Simulation summary

1. gaseous SiHFBr2⁻, doublet, anion of: dibromofluorosilane: ωB97X-D3(BJ) Si partial atomic charge (Hirshfeld) 0.14 e, H partial atomic charge (Hirshfeld) -0.11 e, F partial atomic charge (Hirshfeld) -0.25 e, q_Hirshfeld per Br atom -0.39 e, Hirshfeld ρs(Si) 0.55, Hirshfeld ρs(H) 0.04